DFT results

At the r²SCAN on r²SCAN+rVV10 geometries level, a surface O atom (bonded to Si, and to O of the adsorbate; 0.5 Å below the adsorbate-free surface's top heavy atom) beside adsorbed atomic O on dried amorphous SiO2, with strained, exposed Si and 1.4 free OH per nm² (coverage 0.69 per nm²) (remark: one small patch, and a learned potential made the glass; the surface is metastable, as it has a lower form; a bond of the surface opens) shows a Bader charge on O in the ground state of -0.84 e. At the rev-vdW-DF2//r²SCAN+rVV10 level, the reaction O(surface) + H2S(g) → S(surface) + H2O(g) on initially bare amorphous InGaZnO4, after replacing 3.4 O per nm² by S (1.16 nm² cell) (remark: not checked against measurements; one patch of a glass that a learned potential made) shows an avg. reaction energy, zero to current coverage of -1.16 eV and an incremental reaction energy, averaged from 1.7 per nm² up to this coverage of -1.01 eV.